Task: estimate the DFT (PBEsol) result for MnNi$_{2}$Al$_{3}$ [#123].
Answer: cell volume per atom 12.0 Å3/atom

Task: estimate the DFT (PBEsol) result for MgCdHg$_{2}$Se$_{4}$ [#156] (P3m1-type order, 40% pairs of dissimilar atoms).
Answer: cell volume per atom 28.1 Å3/atom

Q: What does r2SCAN meta-GGA give for HfVMo$_{2}$N$_{4}$ [#156]?
A: The cell volume per atom is 10.1 Å3/atom.

Task: estimate the vdW-DF3-opt1 result for cubic Ta2PbKO6 [Fm-3m, no. 225].
Answer: cell volume per atom 12.9 Å3/atom